Computed values

Mg2Ta2O5 (Im-3m)
functional: r2SCAN
remark: the magnetic order is undecided
largest atomic moment: 0.11 μB
magnetisation: 0.08 T
size of the spin polarisation at Fermi level: 100 %

A15 V3Al
functional: PBEsol
remark: the magnetic order is undecided
largest atomic moment: 0.13 μB
magnetisation: 0.13 T
size of the spin polarisation at Fermi level: 17 %
lead of parallel spins over the best other order: 1 meV per magnetic atom

CrGe3 (Cmmm)
functional: r2SCAN
largest atomic moment: 3.24 μB
magnetisation: 0.00 T
size of the spin polarisation at Fermi level: 3 %

Ca4TiO5 (C2/m)
functional: r2SCAN+U
largest atomic moment: 0.64 μB
magnetisation: 0.00 T
lead of parallel spins over the best other order: -53 meV per magnetic atom

SnV2O5 (Cmcm)
functional: r2SCAN+U
largest atomic moment: 1.47 μB
magnetisation: 0.00 T
lead of parallel spins over the best other order: -12 meV per magnetic atom

MnAuGe (Cmcm)
functional: r2SCAN
largest atomic moment: 4.02 μB
magnetisation: 0.00 T
size of the spin polarisation at Fermi level: 0.00 %
lead of parallel spins over the best other order: -19 meV per magnetic atom

Cu3VS3 (R-3)
functional: r2SCAN+rVV10
largest atomic moment: 2.04 μB
magnetisation: 0.22 T
size of the spin polarisation at Fermi level: 99 %
lead of parallel spins over the best other order: 34 meV per magnetic atom

Cr4Te5 (I4/m)
functional: r2SCAN
largest atomic moment: 3.55 μB
magnetisation: 0.72 T
size of the spin polarisation at Fermi level: 100 %
lead of parallel spins over the best other order: 64 meV per magnetic atom